Simulation summary

DFT (r2SCAN) gives the (111) surface of La2Pd4Ga3 (Cmce) a specific surface energy of 1.11 J m⁻². r2SCAN+rVV10 gives Tl2HgSb (#123) a theoretical density of 10.99 g cm⁻³, a cohesive energy per atom of 2.01 eV atom⁻¹ and a DOS at the Fermi level of 0.399 per eV per atom. r2SCAN+U, at the ground state's structure predicts that pyrochlore Sn2Lu2O7 has an estimated EC − E_5d(Ce³⁺) of -0.70 eV. r2SCAN, against HSE06's band edges predicts that Mg on Ga's site in GaAl3O6 (P-1) has an acceptor charge transition level referenced to the VBM of 1.71 eV and a trap depth of the deepest defect level, relative to the nearest band edge of 1.71 eV. r2SCAN+rVV10 predicts that InNaS2 (#166) (no spin) has a formation enthalpy of -1.13 eV atom⁻¹. DFT (r2SCAN) predicts that the (100) facet of sulvanite-type TaCu3Se4 has an ionization energy of 4.69 eV. r2SCAN+rVV10 predicts that Bi2SbSe3 (P-3m1) has a modulus of elasticity in shear of 20 GPa and a modulus of elasticity of 51 GPa. r2SCAN+rVV10 predicts that GeSbSe (#12) has a theoretical density of 5.34 g cm⁻³, an E_hull (compound itself excluded from the hull) of 66 meV/atom and a cohesive energy per atom of 3.28 eV atom⁻¹.